First-principles data

alpha-BeCl2 [Ibam]
functional: BEEF-vdW
formation energy: -1.5 eV/atom
measured: formation enthalpy -494 kJ/mol (SiS2 type)